First-principles data

4H-Au, (0001) slab, slab thickness = 4.8 Å by DFT-PBEsol → surface energy 0.95 J/m^2; vs measured: Au (Fm-3m): mean surface energy 1.4 J/m² (solid-vapor)
orthorhombic PtSi (space group No. 62), (001) slab, slab thickness = 11.8 Å by PET-OMat-S (machine-learned potential) → surface energy 1.38 J/m^2